Computed values

With MACE-MPA-0 (machine-learned potential), we obtain for a freestanding sheet of ZrTiSn2S8 an energy of mixing from ZrSnS4 and TiSnS4 as such sheets of 1.733 meV/atom.